Ag2CuIn [P3m1], +1.5% biaxial strain in the (0001) plane, other dimensions held by PBEsol -> calculated band gap E_g 0.0 eV